Calculated properties

Q: What does r²SCAN ΔSCF give for an O atom (of a hydroxyl; neighbours In at 2.14 Å (which has 6 O), Zn at 2.21 Å (6 O); H at 0.981 Å; 0.98 Å from the defect) at interstitial H (charge +1; as a hydroxyl; nearest metals Zn at 2.5 Å, Zn at 2.5 Å, In at 2.6 Å, In at 2.8 Å and In at 3.1 Å) in amorphous InGaZnO4 (remark: a learned potential made the glass; includes a lasting rearrangement of the glass; without the cell's charged background, about 0.2 eV higher per unit of positive charge)?
A: The core-level O 1s binding-energy shift (relative to its element's mean in the defect-free film) is 0.80 eV.

Task: estimate the HSE06 ΔSCF on r²SCAN geometries result for an O atom (neighbours Ga at 1.96 Å (which has 4 O), Ga at 1.97 Å (5 O), In at 2.43 Å (6 O), In at 2.44 Å (7 O); 2.55 Å from the defect) at interstitial H (charge -1; as H on metal; nearest metals Ga at 1.7 Å, In at 1.9 Å, In at 3.0 Å, Ga at 3.0 Å and In at 3.2 Å) in amorphous phase of In-Ga-Zn-O with 2:1:2 cation stoichiometry (remark: not checked against measurements; a learned potential made the glass; usually not the lowest form at this charge; without the cell's charged background, about 0.2 eV higher per unit of positive charge).
Answer: core-level O 1s binding-energy shift (relative to its element's mean in the defect-free film) -0.76 eV

Task: estimate the HSE06 ΔSCF on r²SCAN geometries result for the O atom (of those within 4 Å) whose 1s level changes most at an O vacancy holding one H (charge -1; with two electrons trapped on metals) in amorphous phase of In-Ga-Zn-O with 5:1:6 cation stoichiometry (remark: not checked against measurements; a learned potential made the glass; without the cell's charged background, about 0.2 eV higher per unit of positive charge; most sites may ionize in a larger cell; some sites aren't minima in HSE06; some sites include a lasting rearrangement of the glass; most sites are probably less stable than at charge +1).
Answer: core-level O 1s binding-energy shift (relative to its element's mean in the defect-free film, mean over 12 sites) -0.32 eV, core-level O 1s binding-energy shift (relative to its element's mean in the defect-free film, lowest of 12 sites) -1.51 eV and core-level O 1s binding-energy shift (relative to its element's mean in the defect-free film, highest of 12 sites) 0.53 eV

Task: estimate the r²SCAN ΔSCF on r²SCAN+rVV10 geometries result for an O atom (bonded to C, and to Ga of the surface) of intact adsorbed acetic acid on bare GaN(10-10) surface (adsorbed at a surface density of 1.01 × 10¹⁴ per cm²) (remark: not checked against measurements; at best metastable, as a reacted form is lower).
Answer: core-level O 1s binding-energy shift (relative to O bonded to C in gaseous AcOH) -2.99 eV, initial-state part of the O 1s shift (relative to O bonded to C in gaseous AcOH) -0.59 eV and final-state (screening) part of the O 1s shift (relative to O bonded to C in gaseous AcOH) -2.40 eV

Task: estimate the PBEsol ΔSCF on HSE06 geometries result for an O atom (bonded to 2 Si at 1.61 to 1.72 Å with an angle of 146°; 3.3 Å from the defect's centre; 0.8 Å into the Si from the interface) at interstitial H (charge -1; 3.1 Å into the Si from the interface) in a stack of structural model 2 of SiO2 on (001)-oriented Si (remark: atoms' shifts narrowly missed their lab check; one small model of the interface).
Answer: core-level O 1s binding-energy shift (relative to the same atom without the defect) -1.00 eV, initial-state part of the O 1s shift (relative to the same atom without the defect) -0.86 eV and final-state (screening) part of the O 1s shift (relative to the same atom without the defect) -0.14 eV

Q: What does PBEsol ΔSCF on r²SCAN geometries give for Al on Ga's site next to Si on Ga's site in β-Ga2O3 in C2/m (charge +1, on the Ga site with 6 O at 1.94 to 2.07 Å and the Ga site with 4 O at 1.84 to 1.87 Å, atom: O with 1 Si at 1.66 Å and 1 Al at 2.00 Å, 1.7 Å from the defect) (remark: such values missed their lab check)?
A: The core-level O 1s binding-energy shift (relative to the same site in the perfect crystal) is 0.68 eV and the core-level O 1s binding-energy shift (relative to the mean over O's sites in the perfect crystal) is 0.79 eV.

Task: estimate the RPBE ΔSCF on r²SCAN+rVV10 geometries result for an O atom (bonded to C, and to Ir of the surface) of intact adsorbed COS on pristine Ir(111) (adsorbed at a surface density of 0.98 × 10¹⁴ per cm²) (remark: not checked against measurements; at best metastable, as a reacted form is lower).
Answer: core-level O 1s binding-energy shift (relative to O bonded to C in gaseous COS, after adding the adsorbate-free surface's work function) -3.54 eV

Task: estimate the PBEsol ΔSCF on r²SCAN+rVV10 geometries result for an O atom (bonded to C, and to Si of the surface) of intact adsorbed butanal on dried amorphous SiO2 surface with strained, exposed Si and a free OH density of 1.4 nm⁻² (adsorbed at a surface density of 0.69 × 10¹⁴ per cm²) (remark: not checked against measurements; one small patch, and a learned potential made the glass; the surface is metastable, as it has a lower form; at best metastable, as a reacted form is lower; less sure, as electrons probably drifted into a level that the hole pulls down).
Answer: core-level O 1s binding-energy shift (relative to O bonded to C in gaseous butanal) 2.26 eV

Task: estimate the r²SCAN ΔSCF result for an O atom (neighbours Ga at 1.80 Å (which has 4 O), Ga at 1.82 Å (3 O), In at 2.16 Å (6 O); 2.61 Å from the defect) at an O vacancy holding one H (charge +1; as H on metal; the missing O was bonded to 1 In and 2 Ga; nearest metals Ga at 1.9 Å, Ga at 1.9 Å, In at 2.7 Å, Zn at 3.4 Å and In at 3.5 Å) in amorphous In-Ga-Zn oxide (In:Ga:Zn = 1:3:2) (remark: not checked against measurements; a learned potential made the glass; without the cell's charged background, about 0.2 eV higher per unit of positive charge).
Answer: core-level O 1s binding-energy shift (relative to its element's mean in the defect-free film) 0.29 eV

Q: What does HSE06 ΔSCF give for an O atom (bonded to 3 Al at 1.77 to 1.92 Å; 5.0 Å into the amorphous Al2O3 from the interface) in a stack of Al2O3 on InGaZn4O7 (both amorphous) (remark: atoms' shifts narrowly missed their lab check; one small model of the interface; includes this model's interface dipole)?
A: The core-level O 1s binding-energy shift (relative to the mean line inside the amorphous InGaZn4O7) is 0.12 eV.

Q: What does PBEsol ΔSCF on r²SCAN geometries give for an interstitial hydrogen atom in cubic Sc2O3 in Ia-3, no. 206 (charge -1, atom: O with 4 Sc at 2.03 to 2.14 Å, 2.3 Å from the defect) (remark: such values missed their lab check)?
A: The core-level O 1s binding-energy shift (relative to the perfect crystal) is -0.31 eV.

Q: What does PBEsol ΔSCF on r²SCAN+rVV10 geometries give for an O atom (bonded to C, and to 3 Mo of the surface) of intact adsorbed acetic acid on bare Mo(110) (coverage 0.89 per nm²) (remark: not checked against measurements)?
A: The core-level O 1s binding-energy shift (relative to O bonded to C in gaseous AcOH, after adding the adsorbate-free surface's work function) is -1.52 eV.